Calculated properties

α-cristobalite SiO2(101) with a single-silanol density of 4.9 nm⁻², band of the rock of CH3 bonded to N (mixed with the antisymmetric deformation of CH3 bonded to N; the 2nd highest in wavenumber of 4 such; one mode per cell) at the reacting site after the step O-H* + SiMe2(NMe2)2 → O-SiMe(NMe2)2* + CH4, supercell cross-section 1.6 nm² by r2SCAN+rVV10 (remark: the product may have lower forms) => share of the named motion in the band 56 %
bare β-Ga2O3(010), band of the rock of CH3 bonded to Si (mixed with the antisymmetric Si-C stretch of CH3 bonded to Si; the 2nd highest in wavenumber of 3 such; 2 modes per cell) at the reacting site after the step SiMe3(NMe2) → SiMe3* + NMe2*, 1.4 nm² cell by r2SCAN+rVV10 (remark: the product may have lower forms) => share of the named motion in the band 57 %
(-111) facet of monoclinic HfO2 hydroxylated to 2.3 terminal and 2.3 bridging OH sites per nm², band of the twist of CH2 bonded to Al and C (mixed with the rock of CH3 bonded to C; one mode per cell) at the reacting site after the step O-H* + AlEt3 → O-AlEt2* + C2H6, supercell cross-section 1.3 nm² by r2SCAN+rVV10 (remark: the product may have lower forms) => share of the named motion in the band 45 %
(0001) surface of β-Si3N4 bearing 6.0 NH2 and 6.0 NH per square nanometer, band of the bend of NH bonded to two Si (the lower in wavenumber of 2 such; 2 modes per cell) at the reacting site before the step N-H* + MoCl5 → N-MoCl4* + HCl, supercell cross-section 1.5 nm² by r2SCAN+rVV10 => share of the named motion in the band 69 %
a-InGaZnO4 terminated by OH at an areal density of 6.9 nm⁻², band of the bend of OH bonded to Ga and In (mixed with the bend of OH bonded to two Zn; the 3rd highest in wavenumber of 4 such; one mode per cell) at the reacting site before the step O-H* + WF6 → O-WF5* + HF, supercell cross-section 1.2 nm² by r2SCAN+rVV10 (remark: one small patch, and a learned potential made the glass) => share of the named motion in the band 79 %
Ru(0001) (clean), band of the bend of CH bonded to two C and Ru (mixed with the antisymmetric deformation of CH3 bonded to C; C-C stretch of C bonded to two C and O; the highest in wavenumber of 4 such; one mode per cell) at the reacting site after the step Cu(acac)2 → Cu(acac)* + acac*, supercell cross-section 1.0 nm² by r2SCAN+rVV10 (remark: the product may have lower forms) => share of the named motion in the band 29 %
otherwise bare Si(001)-2×1, band of the Ge-Si stretch of SiH bonded to Ge and two Si (mixed with the motion of the slab's own bonds; one mode per cell) at the reacting site after the step SiH2* → SiH* + H* (bridging neighbouring atoms of two dimers in one row (Si and Ge)), supercell cross-section 2.4 nm² by r2SCAN+rVV10 (remark: the product may have lower forms; less sure, as it couples to atoms that were held) => share of the named motion in the band 50 %